First-principles data

When Fe$_4$Co$_3$B$_2$ (iron cobalt boride) (space group P4/mmm) is calculated with r²SCAN, the lattice mismatch strain with GaAs(001) for the best simple match that retains symmetry is 2.1 %.
When the La-Co-Al compound LaCo$_{11}$Al$_2$ (space group I$\bar{4}$2m) is calculated with r²SCAN, the lattice mismatch strain with GaAs(001) for the best simple match that retains symmetry is 1.3 %.